Calculated properties

When an O atom (neighbours Ga at 1.84 Å (which has 4 O), In at 2.10 Å (4 O), In at 2.15 Å (6 O); 2.65 Å from the defect) at an O vacancy (charge 0; the missing O was bonded to 1 In, 1 Ga and 2 Zn; nearest metals Zn at 2.1 Å, Ga at 2.2 Å, In at 2.3 Å, Zn at 2.4 Å and Zn at 3.0 Å) in reduced-density amorphous InGaZnO4 (ρ = 4.75 g cm⁻³) (broadened by 1 eV, energy scale aligned to the experimental peak of ZnO) is calculated with LAK with a full core hole on r2SCAN geometries (remark: such values missed their lab check; a learned potential made the glass), the O K-edge absorption onset at a cross section of 0.25 Mb is 531.92 eV, the spectral centroid Ec of the oxygen K-edge absorption in the range 528 to 548 eV is 538.45 eV, the O K-edge NEXAFS peak position (1st of 3) is 533.0 eV, the O K-edge NEXAFS peak energy (2nd peak out of 3) is 536.3 eV and the O K-edge photoabsorption peak location (no. 3 of 3) is 540.9 eV.